{"formula": "Mg2AgZn3", "sg": "R-3m, rhombohedral", "xc": "DFT-r2SCAN", "average DOS within approximately ±0.2 eV of the Fermi level [states/eV per atom]": 0.252}